hexagonal La2GaSn2Ge (space group P-6m2, No. 187) by DFT-PBEsol -> density of states within about 0.2 eV of the Fermi energy 0.517 states/eV per atom, Voigt–Reuss–Hill shear modulus 17.07 GPa, E_Hill 46.88 GPa, C11 90.87 GPa, C12 82.05 GPa, C13 35.88 GPa